Computed values

CsHS (I4/m), (1 0 1) facet, d_slab = 18.0 Å; r²SCAN; computed band gap: 3.87 eV
FeTaB (P6̄2m), (101̄0) facet, d_slab = 20.5 Å; r²SCAN (remark: doubtful: the cells may be in different spin or electronic states, so their differences needn't come from the stated change); DOS within ~0.2 eV of E_F: 0.586 states/eV per atom
GaCu₂Ni₃ (Cmmm), (0 1 0) facet, d_slab = 10.9 Å; HSE06; E_vac − E_F: 4.66 eV
NiCoFe₂Pd (P4mm); PBEsol; atomic volume: 11.8 Å³/atom
Sr₂RaS₃ (P3̄m1), neutral S vacancy defect (next to 6 Sr), 24 atoms per supercell; r²SCAN; computed largest eigenvalue gap in the neighborhood of the Fermi level: 2.346 eV; computed occupied-unoccupied gap: 0.095 eV
AlBa₂LiS₄ (P2₁/m); r²SCAN+D4; average electron effective mass: 0.50 m_e
Bi₂S₂Te (R3m), freestanding sheet, layer count 1; sX-LDA; computed band gap: 1.32 eV
NiAu₆Nb (P4/mmm); PBEsol; atomic volume: 16.3 Å³/atom